DFT results

With r²SCAN+rVV10//rev-vdW-DF2, we obtain for the step c-[CH$_2$CH$_2$CH$_2$CHCH](ad) → c-[CH$_2$CH$_2$CHCHCH](ad) + H(ad) on the Si-terminated (112) facet of tetragonal-phase MoSi$_2$ (remark: the same calculation in rev-vdW-DF2 missed its lab check) a transition-state energy relative to the adsorbed reactant of 0.97 eV and a transition-state energy referenced to the vapor-phase reactant of -0.58 eV.
With harmonic transition-state theory on RPBE//rev-vdW-DF2, we obtain for the reaction Si(CH3)2* → SiCH3* + CH3* on Al-terminated θ-CuAl2(001) a log10 of the rate constant of the forward reaction in s⁻¹ at 200 °C of 2.3, a log10 of the rate constant of the forward reaction in s⁻¹ at 300 °C of 4.1, a log10 of the rate constant of the forward reaction in s⁻¹ at 400 °C of 5.4 and a log10 of the site-normalized backward rate constant in s⁻¹ at unit coverages, 300 °C of 2.8.
With scalar-relativistic LDA, we obtain for a neutral Hf atom interacting with a neutral Os atom in vacuum (lowest electronic state found, relative to the separate atoms) (remark: not checked against measurements; lacks spin-orbit coupling, which matters here) a two-body interaction energy at 1.1 Å separation of 152.3 eV, a two-body interaction energy at 1.2 Å separation of 88.53 eV, a two-body interaction energy at 1.3 Å separation of 49.70 eV, a two-body interaction energy at 1.4 Å separation of 25.86 eV, a two-body interaction energy at 1.5 Å separation of 11.28 eV and a two-body interaction energy at 1.6 Å separation of 2.489 eV.
Calculations on a top Al atom (originally bonded to 5 F) carrying 3 CH3 (the surface has 3 F fewer) on amorphous AlF$_3$ (1.39 nm² cell) with r²SCAN+rVV10 (remark: a state may be metastable; one site of one small amorphous model) yield a Bader net atomic charge (NAC) of Al of 2.50 e, a Σq_Bader over the ligands of -2.26 e, an Al atom outward displacement of 0.35 angstrom, a d$_{min}$(Al–surface) of 1.85 angstrom and a number of remaining Al–surface bonds of 2.